Simulation summary

Pd4Ag5 (C2/m), +1.5% biaxial strain in the (001) plane, other dimensions held | MS0 | DOS within ~0.2 eV of EF: 0.391 states/eV per atom
Cd2Sn2HgTe5 (Cm) | vdW-DF3-opt1 | DOS within ~0.2 eV of EF: 0.266 states/eV per atom
ordered Ge0.5Si3.5C (Imm2, No. 44), sheared by +2.25% between the [010] and [001] axes | HSE12s | DOS within ~0.2 eV of EF: 0.043 states/eV per atom | E_strain: 2.833 meV atom⁻¹ | shear stress component: 2.586 GPa
Ni2CuSn (F-43m) | LDA (VWN) | DOS within ~0.2 eV of EF: 0.551 states/eV per atom | Fermi velocity averaged over the Fermi surface: 6.211 10⁵ m/s